formula & case & theory & closest Ta-Ni separation at the solute atom [Å] & closest Ta-Al separation at the solute atom [Å] & net Bader charge of the Ta solute [e] & Voronoi volume of the Ta solute [Å³] \\
\hline
Ta_Al substitution at the CSL Σ9 (221)[1$\bar{1}$0] symmetric tilt boundary in NiAl (CsCl structure) & most stable site, one solute atom per 0.74 nm² & r2SCAN & 2.48 & 2.72 & 0.97 & 13.5 \\